Calculated properties

Task: estimate the r²SCAN result for CeNiSn3 (Cmmm).
Answer: electrons per atom (filled shells, Ce 5d) 2.2, band centre from the Fermi level (filled shells, Ce 5d) -2.28 eV, electrons per atom (filled shells, Ce 4f) 1.2, band centre from the Fermi level (filled shells, Ce 4f) -0.44 eV, electrons per atom (filled shells, Ni 3d) 9.0 and band centre from the Fermi level (filled shells, Ni 3d) -2.00 eV

Task: estimate the r²SCAN result for Ba2Mg4Ge3Si (P-4m2).
Answer: electrons per atom (filled shells, Ba 5p) 6.0, band centre from the Fermi level (filled shells, Ba 5p) -13.46 eV, electrons per atom (filled shells, Ge 4s) 1.7, band centre from the Fermi level (filled shells, Ge 4s) -7.97 eV, electrons per atom (filled shells, Ge 4p) 4.1 and band centre from the Fermi level (filled shells, Ge 4p) -1.71 eV

Q: What does r²SCAN give for Ba2Ga4PdPt3 (P-4m2, no. 115)?
A: The electrons per atom (filled shells, Ba 5p) is 5.9, the band centre from the Fermi level (filled shells, Ba 5p) is -13.31 eV, the electrons per atom (filled shells, Pd 4d) is 9.4, the band centre from the Fermi level (filled shells, Pd 4d) is -3.24 eV, the electrons per atom (filled shells, Pt 5d) is 9.1 and the band centre from the Fermi level (filled shells, Pt 5d) is -3.33 eV.

Q: What does r²SCAN give for Cr3Co3B8 (Pmm2)?
A: The electrons per atom (filled shells, Cr 3d) is 5.2, the band centre from the Fermi level (filled shells, Cr 3d) is -2.96 eV, the electrons per atom (filled shells, Co 3d) is 7.8, the band centre from the Fermi level (filled shells, Co 3d) is -2.45 eV, the electrons per atom (filled shells, B 2p) is 2.6 and the band centre from the Fermi level (filled shells, B 2p) is -6.00 eV.

Task: estimate the r²SCAN result for MnTiW (Cmcm, no. 63).
Answer: electrons per atom (filled shells, Ti 3d) 2.9, band centre from the Fermi level (filled shells, Ti 3d) -1.97 eV, electrons per atom (filled shells, W 5d) 5.0, band centre from the Fermi level (filled shells, W 5d) -2.69 eV, electrons per atom (filled shells, Mn 3d) 6.0 and band centre from the Fermi level (filled shells, Mn 3d) -1.87 eV

Task: estimate the r²SCAN result for Sc3Pd2Ga7 (Cmmm).
Answer: electrons per atom (filled shells, Ga 4p) 2.3 and band centre from the Fermi level (filled shells, Ga 4p) -3.34 eV

Task: estimate the r2SCAN+rVV10 result for C3HF6KO4S2 (C2/c, no. 15).
Answer: electrons per atom (filled shells, O 2p) 4.8, band centre from the valence band top (filled shells, O 2p) -3.19 eV, electrons per atom (filled shells, S 3p) 1.7, band centre from the valence band top (filled shells, S 3p) -6.74 eV, electrons per atom (filled shells, F 2p) 5.1 and band centre from the valence band top (filled shells, F 2p) -5.75 eV

Task: estimate the r²SCAN result for AlGe2Ni9 (P4/mmm, no. 123).
Answer: electrons per atom (filled shells, Ge 4p) 3.0 and band centre from the Fermi level (filled shells, Ge 4p) -4.96 eV

Q: What does r2SCAN+rVV10 give for K2NaCaI5 (Cmc21)?
A: The electrons per atom (filled shells, K 3p) is 6.0, the band centre from the valence band top (filled shells, K 3p) is -12.65 eV, the electrons per atom (filled shells, I 5p) is 5.7 and the band centre from the valence band top (filled shells, I 5p) is -1.02 eV.

Q: What does r2SCAN+rVV10 give for C3H10I3NO3Pb (C2, no. 5)?
A: The electrons per atom (filled shells, N 2p) is 3.8, the band centre from the valence band top (filled shells, N 2p) is -8.42 eV, the electrons per atom (filled shells, H 1s) is 0.5, the band centre from the valence band top (filled shells, H 1s) is -6.78 eV, the electrons per atom (filled shells, Pb 6s) is 2.0 and the band centre from the valence band top (filled shells, Pb 6s) is -6.85 eV.

Task: estimate the r²SCAN result for YSc4Mg5 (P4/mmm).
Answer: electrons per atom (filled shells, Y 4d) 2.5, band centre from the Fermi level (filled shells, Y 4d) -1.11 eV, electrons per atom (filled shells, Sc 3d) 2.1 and band centre from the Fermi level (filled shells, Sc 3d) -0.88 eV

Q: What does r²SCAN give for AgCu3 (P-1, no. 2)?
A: The electrons per atom (filled shells, Cu 3d) is 9.8, the band centre from the Fermi level (filled shells, Cu 3d) is -2.79 eV, the electrons per atom (filled shells, Ag 4d) is 9.8 and the band centre from the Fermi level (filled shells, Ag 4d) is -5.38 eV.

Q: What does r2SCAN+U give for FeNaNdO6W (P21, no. 4)?
A: The electrons per atom (filled shells, O 2p) is 5.0 and the band centre from the valence band top (filled shells, O 2p) is -4.06 eV.

Q: What does r²SCAN give for Y5Cu4Al (P4/mmm)?
A: The electrons per atom (filled shells, Y 4d) is 2.2, the band centre from the Fermi level (filled shells, Y 4d) is -1.98 eV, the electrons per atom (filled shells, Cu 3d) is 9.7, the band centre from the Fermi level (filled shells, Cu 3d) is -3.15 eV, the electrons per atom (filled shells, Al 3p) is 2.3 and the band centre from the Fermi level (filled shells, Al 3p) is -2.00 eV.

Task: estimate the r2SCAN+rVV10 result for Al2Bi2Cl8Cu2S3 (P63/m, no. 176).
Answer: electrons per atom (filled shells, S 3p) 4.7, band centre from the valence band top (filled shells, S 3p) -4.03 eV, electrons per atom (filled shells, Cl 3p) 5.5 and band centre from the valence band top (filled shells, Cl 3p) -3.99 eV

Task: estimate the r²SCAN result for AgAl2Au2Sr (P-3m1, no. 164).
Answer: electrons per atom (filled shells, Ag 4d) 9.8, band centre from the Fermi level (filled shells, Ag 4d) -5.34 eV, electrons per atom (filled shells, Au 5d) 9.6, band centre from the Fermi level (filled shells, Au 5d) -5.30 eV, electrons per atom (filled shells, Al 3p) 2.6 and band centre from the Fermi level (filled shells, Al 3p) -3.25 eV

Task: estimate the r²SCAN result for Al2TaW (Pm, no. 6).
Answer: electrons per atom (filled shells, Ta 5d) 4.2, band centre from the Fermi level (filled shells, Ta 5d) -2.54 eV, electrons per atom (filled shells, W 5d) 5.1, band centre from the Fermi level (filled shells, W 5d) -2.63 eV, electrons per atom (filled shells, Al 3p) 2.2 and band centre from the Fermi level (filled shells, Al 3p) -4.07 eV

Q: What does r2SCAN+rVV10 give for Ba2GaSbN (P21/m)?
A: The electrons per atom (filled shells, Sb 5s) is 1.6, the band centre from the Fermi level (filled shells, Sb 5s) is -9.57 eV, the electrons per atom (filled shells, Sb 5p) is 4.0, the band centre from the Fermi level (filled shells, Sb 5p) is -2.64 eV, the electrons per atom (filled shells, N 2p) is 4.5 and the band centre from the Fermi level (filled shells, N 2p) is -2.57 eV.

Task: estimate the r²SCAN result for Cd2GeAs4 (Pnma).
Answer: electrons per atom (filled shells, Cd 4d) 10, band centre from the valence band top (filled shells, Cd 4d) -9.02 eV, electrons per atom (filled shells, Ge 4s) 1.4, band centre from the valence band top (filled shells, Ge 4s) -9.51 eV, electrons per atom (filled shells, Ge 4p) 2.4 and electrons per atom (filled shells, As 4s) 1.7

Task: estimate the r²SCAN result for TiMnGa (P63/mmc).
Answer: electrons per atom (filled shells, Ga 4p) 2.8 and band centre from the Fermi level (filled shells, Ga 4p) -2.79 eV

Q: What does r2SCAN+rVV10 give for C21H15N3O (P-1, no. 2)?
A: The electrons per atom (filled shells, C 2p) is 2.7, the band centre from the valence band top (filled shells, C 2p) is -5.11 eV, the electrons per atom (filled shells, H 1s) is 0.7, the band centre from the valence band top (filled shells, H 1s) is -5.91 eV, the electrons per atom (filled shells, O 2p) is 4.2 and the band centre from the valence band top (filled shells, O 2p) is -4.84 eV.

Q: What does r²SCAN give for HfMn4Sn (F-43m, no. 216)?
A: The electrons per atom (filled shells, Hf 5d) is 3.3, the band centre from the Fermi level (filled shells, Hf 5d) is -2.32 eV, the electrons per atom (filled shells, Mn 3d) is 5.8, the band centre from the Fermi level (filled shells, Mn 3d) is -2.61 eV, the electrons per atom (filled shells, Sn 5s) is 1.4 and the band centre from the Fermi level (filled shells, Sn 5s) is -8.55 eV.

Task: estimate the r2SCAN+rVV10 result for Ag2BrCl2Rb (P21/m, no. 11).
Answer: electrons per atom (filled shells, Rb 4p) 6.0, band centre from the valence band top (filled shells, Rb 4p) -9.32 eV, electrons per atom (filled shells, Ag 4d) 9.9, band centre from the valence band top (filled shells, Ag 4d) -2.28 eV, electrons per atom (filled shells, Br 4p) 5.5 and band centre from the valence band top (filled shells, Br 4p) -2.19 eV

Task: estimate the r²SCAN result for K2NpO5Tl (Immm, no. 71).
Answer: electrons per atom (filled shells, Np 6d) 1.8, band centre from the valence band top (filled shells, Np 6d) -3.46 eV, electrons per atom (filled shells, Np 5f) 3.5, band centre from the valence band top (filled shells, Np 5f) -2.11 eV, electrons per atom (filled shells, O 2p) 4.6 and band centre from the valence band top (filled shells, O 2p) -2.10 eV

Task: estimate the r²SCAN result for NPd2Ti4 (Fd-3m, no. 227).
Answer: electrons per atom (filled shells, Ti 3d) 2.8, band centre from the Fermi level (filled shells, Ti 3d) -2.05 eV, electrons per atom (filled shells, Pd 4d) 9.1, band centre from the Fermi level (filled shells, Pd 4d) -4.17 eV, electrons per atom (filled shells, N 2p) 4.2 and band centre from the Fermi level (filled shells, N 2p) -4.86 eV

Task: estimate the r²SCAN result for Ga2LaPd5 (Immm, no. 71).
Answer: electrons per atom (filled shells, Ga 4s) 1.2, band centre from the Fermi level (filled shells, Ga 4s) -6.83 eV, electrons per atom (filled shells, Ga 4p) 2.0 and band centre from the Fermi level (filled shells, Ga 4p) -3.41 eV

Task: estimate the r²SCAN result for Mn3GeC (Pm-3m).
Answer: electrons per atom (filled shells, C 2p) 3.7 and band centre from the Fermi level (filled shells, C 2p) -4.64 eV

Q: What does r2SCAN+U give for F7Fe5O3 (C2, no. 5)?
A: The electrons per atom (filled shells, Fe 3d) is 5.8, the band centre from the valence band top (filled shells, Fe 3d) is -5.55 eV, the electrons per atom (filled shells, O 2p) is 5.2, the band centre from the valence band top (filled shells, O 2p) is -3.71 eV, the electrons per atom (filled shells, F 2p) is 5.7 and the band centre from the valence band top (filled shells, F 2p) is -5.79 eV.

Q: What does r2SCAN+rVV10 give for Sb3SeY4 (Cmmm, no. 65)?
A: The electrons per atom (filled shells, Se 4p) is 4.7 and the band centre from the Fermi level (filled shells, Se 4p) is -4.70 eV.

Q: What does r²SCAN give for BiPdS (P213, no. 198)?
A: The electrons per atom (filled shells, Bi 6s) is 1.8, the band centre from the Fermi level (filled shells, Bi 6s) is -10.96 eV, the electrons per atom (filled shells, Bi 6p) is 2.7, the band centre from the Fermi level (filled shells, Bi 6p) is -3.51 eV, the electrons per atom (filled shells, Pd 4d) is 9.1 and the band centre from the Fermi level (filled shells, Pd 4d) is -3.22 eV.

Task: estimate the r²SCAN result for AlIn3Sr3 (C2/m, no. 12).
Answer: electrons per atom (filled shells, In 5s) 1.4, band centre from the Fermi level (filled shells, In 5s) -5.29 eV, electrons per atom (filled shells, In 5p) 2.7, band centre from the Fermi level (filled shells, In 5p) -1.54 eV, electrons per atom (filled shells, Al 3p) 2.5 and band centre from the Fermi level (filled shells, Al 3p) -2.34 eV

Q: What does r2SCAN+rVV10 give for Ba5H4S2 (R-3m, no. 166)?
A: The electrons per atom (filled shells, Ba 5p) is 6.0, the band centre from the Fermi level (filled shells, Ba 5p) is -13.97 eV, the electrons per atom (filled shells, H 1s) is 1.6, the band centre from the Fermi level (filled shells, H 1s) is -3.51 eV, the electrons per atom (filled shells, S 3p) is 5.5 and the band centre from the Fermi level (filled shells, S 3p) is -2.96 eV.